rev-vdW-DF2 predicts that the surface reaction (CH$_3$)$_3$CNH_ads → (CH$_3$)$_3$CN_ads + H_ads on single-crystal Mo(321) (remark: not checked against measurements) has a reaction energy (each species adsorbed separately) of -0.57 eV.

HSE06-D3(BJ)//r²SCAN+rVV10 predicts that the reaction O-H* + HfCl4 → O-HfCl3* + HCl (first ligand exchange) on hydroxylated wurtzite ZnO(0001) with 5.6 bridging OH/nm² (slab model with a 1.08 nm² lateral cell) (remark: not checked against measurements; the polar slab has an unscreened field) has a reaction energy (from the separated reactants to the separated products) of -2.26 eV and a reaction energy (from the separated reactants to the separated products, at the best site found) of -2.73 eV.

optB88-vdW//rev-vdW-DF2 predicts that SiClOCH(CH$_2$N(CH$_3$)$_2$)(CH$_3$)_ad → dmap_ad + SiCl_ad at the (111) surface of NiSi$_2$ (Si-terminated) (dmap: 1-dimethylamino-2-propoxide) (remark: not checked against measurements) has a reaction energy (each species adsorbed separately) of -0.23 eV.

HSE06-D3(BJ)//r²SCAN+rVV10 gives the reaction Mo(NMe2)4 → Mo(NMe2)3* + NMe2* (with further changes of bonds; Mo(NMe2)4 = tetrakis(dimethylamido)molybdenum) on Cu$_2$O(100) surface bearing 5.6 bridging OH groups per nm², representing the native oxide of copper (1.43 nm² of surface per supercell) (remark: not checked against measurements; other bonds change too) a reaction energy (from the separated reactants to the adsorbed products) of -1.63 eV.

optB88-vdW//rev-vdW-DF2 gives the reaction Ir(acac)(CO)2* → Ir(CO)2* + acac* on Si-terminated IrSi(011) (axes b < a < c) (acac: acetylacetonate) (remark: this method puts whole depositions too far uphill) a reaction energy (each species adsorbed separately) of -1.20 eV.

rev-vdW-DF2 predicts that the splitting of surface-bound Co(CH$_2$CHCH$_2$) into surface-bound Co(CH$_2$CHCH) and H on the Co/Si-terminated (100) face of CoSi already carrying 15.4 adsorbed silicon atoms per square nanometer (slab area 1.17 × 10⁻¹⁴ cm² per cell) (remark: this method puts whole depositions too far uphill; the surface itself rearranges; the layer rearranges into a higher form than its reference, and a lower one may exist) has a reaction energy (each species adsorbed separately) of -0.01 eV.

optB88-vdW//rev-vdW-DF2 predicts that the reaction Ru(Me-amd)2* → Ru(CH3NC(CH3)NCH2)(Me-amd)* + H* on Ru(10-11) (Me-amd: N,N'-dimethylacetamidinate) (remark: this method puts whole depositions too far uphill) has a reaction energy (each species adsorbed separately) of -0.24 eV.

rev-vdW-DF2//r²SCAN+rVV10 predicts that the reaction [C2H3O2]* + Hf(NO3)4 → NO3* + [C2H3O2]Hf(NO3)3 at a full inhibitor layer of acetic acid (bound by AcOH + OH* → C2H3O2* + H2O; 3.4 per nm²) on amorphous SiO$_2$ surface bearing 4.1 OH groups per nm² (1.45 nm² of surface per supercell) (remark: not checked against measurements; one patch of a glass that a learned potential made; the slab has a lower form) has a reaction energy (from the separated reactants to the adsorbed products) of -0.69 eV and a reaction energy (from the separated reactants to the separated products) of 0.27 eV.

r²SCAN+rVV10 gives the reaction RuCp2 → C10H9Ru* + H* (by C-H scission; RuCp2 = bis(cyclopentadienyl)ruthenium) on clean (110) facet of W (1.13 nm² of surface per supercell) (remark: not checked against measurements) a reaction energy (from the separated reactants to the adsorbed products) of -4.41 eV.

rev-vdW-DF2 gives the surface reaction SiHCl_ads → SiH_ads + Cl_ads on single-crystal Rh(211) (remark: not checked against measurements) a reaction energy (each species adsorbed separately) of -1.28 eV.

r²SCAN+rVV10//rev-vdW-DF2 predicts that Al(CH3CH(CH2)CH3)Cl2(ad) dissociation to AlCl2(ad) + CH3CH(CH2)CH3(ad) over RuAl(100) (Al termination) (remark: this method puts whole depositions too far uphill) has a reaction energy (each species adsorbed separately) of 0.83 eV.

rev-vdW-DF2 predicts that the reaction H2O* → OH* + H* on Ir(111) precovered with 5.8 O per nm² (1.03 nm² cell) (remark: not checked against measurements) has a reaction energy (each species adsorbed separately) of 0.46 eV.

r²SCAN on r²SCAN+rVV10 geometries gives the reaction Si-O + HF → Si-F + H-O of one molecule with one Si-O bond in glassy Hf$_2$Si$_2$O$_5$N$_2$ (at one Si–O–Si linkage of 132°, 1.62 Å breaking bond selected for a low-energy saddle point, target Si bonded to 3 O and 1 N, leaving O to 2 Si) (remark: the same calculation in r2SCAN+rVV10 missed its lab check on reaction energies; a learned potential made the glass; other bonds change too; the search is unsure in glasses with a metal; the molecule splits at another bond first; the attacked bond doesn't fully break) a reaction energy (from the free gas and the empty glass, negative if favourable) of -0.73 eV.

HSE06-D3(BJ)//r²SCAN+rVV10 gives the reaction RuO2(μ-O)2* + H2 → (RuO2(μ-O)2·H2)* (with its H-H bond parted) on amorphous Si3N4 with 4.3 NH2 and 4.3 NH per nm², carrying the product of RuO4 → RuO4* (with new covalent bonds) (1.16 nm² of surface per supercell) (remark: not checked against measurements; its edge-sharing tetrahedra may be unusually reactive; one patch of a glass that a learned potential made; the precursor's own reaction is doubtful; the slab has a lower form) a reaction energy (from the separated reactants to the adsorbed products) of -2.78 eV.

r²SCAN+rVV10//rev-vdW-DF2 predicts that the reaction WCl6* → WCl5* + Cl* on Si-terminated tetragonal WSi2(112) (remark: this method puts whole depositions too far uphill) has a reaction energy (each species adsorbed separately) of -1.64 eV.

r²SCAN+rVV10 gives the reaction Mo(CO)6 → Mo(CO)5* + CO at a full inhibitor layer of (dimethylamino)dimethyl(octyl)silane (bound by SiMe2(nOct)(NMe2) + H* → SiC10H23* + C2H7N; 2.7 per nm²), less one molecule per cell, on amorphous Al$_2$O$_3$ surface bearing 7.2 OH groups per nm² (1.11 nm² of surface per supercell) (remark: not checked against measurements; one patch of a glass that a learned potential made; the slab has a lower form) a reaction energy (from the separated reactants to the adsorbed products) of 0.45 eV.

rev-vdW-DF2 on r²SCAN+rVV10 geometries gives the reaction Si-O + H2O → Si-OH + H-O of one molecule with one Si-O bond in glassy phosphosilicate network of composition Si$_{32}$P$_4$O$_{74}$ with 0.125 P atoms per Si (minimum over the sampled bonds of this type) (remark: the same calculation in r2SCAN+rVV10 missed its lab check on reaction energies; the glass is a bond-switching model) a reaction energy (from the free gas and the empty glass, negative if favourable) of -0.67 eV.

optB88-vdW//rev-vdW-DF2 predicts that MoBr$_2$(a) → MoBr(a) + Br(a) on the Si-terminated (112) face of the tetragonal polymorph of MoSi$_2$ (remark: this method puts whole depositions too far uphill) has a reaction energy (each species adsorbed separately) of -0.09 eV.

rev-vdW-DF2 gives the reaction cyclo[CH(Si)CHCHCHCH]* → (Cp)* + Si* on Ru/Si-terminated CsCl-type RuSi(110) (remark: not checked against measurements) a reaction energy (each species adsorbed separately) of 0.34 eV.

optB88-vdW//rev-vdW-DF2 predicts that the reaction Nb(CH3NCH2)(N(CH3)2)* → Nb(N(CH3)2)* + CH3NCH2* on Si-terminated NbSi2(10-12) (remark: this method puts whole depositions too far uphill) has a reaction energy (each species adsorbed separately) of 0.15 eV.

optB88-vdW//rev-vdW-DF2 gives the conversion of adsorbed Ti(NH$_2$)I$_4$ to adsorbed Ti(HI)(NH)I$_3$ on the N/Ti-terminated TiN(100) surface (remark: this method puts whole depositions too far uphill) a reaction energy (each species adsorbed separately) of 1.01 eV.

r²SCAN on r²SCAN+rVV10 geometries gives the reaction Si-Si + NH3 → Si-NH2 + H-Si of one molecule with one Si-Si bond in Si$_{40}$C$_{44}$H$_{60}$ model of a-SiC:H at 42 at% H (attack on one representative Si center with 1 H, 2 C and 1 Si neighbors, breaking its 2.21 Å bond to Si with 3 C and 1 Si neighbors at 88°, 100° and 115° to that bond) (remark: the same calculation in r2SCAN+rVV10 missed its lab check on reaction energies; the glass is a bond-switching model; other bonds change too; the attacked bond doesn't fully break) a reaction energy (from the free gas and the empty glass, negative if favourable) of 1.31 eV.

HSE06-D3(BJ)//r²SCAN+rVV10 predicts that the etch step (*Ge)SiF3 + *Ge-F → *Ge + *Ge + SiF4(g) (SiF4 leaving, with a neighbour's F; once the site has reacted with 2 F2) on Si$_{0.5}$Ge$_{0.5}$(100)(2×1) with one F per dimer atom (Si site with initial d(Si–F) = 1.56, 1.59, 1.59 Å and d(Si–Ge) = 2.36 Å, 1.22 nm² supercell) (remark: r2SCAN+rVV10 missed its lab check on desorption; one random arrangement of the alloy) has a reaction energy (to the separated products) of -0.30 eV and a desorption energy of the gaseous product of 0.43 eV.

rev-vdW-DF2 predicts that CH$_2$N* → CH$_2$* + N* on the Si-terminated C54-TiSi$_2$(111) surface (remark: not checked against measurements) has a reaction energy (each species adsorbed separately) of -0.67 eV.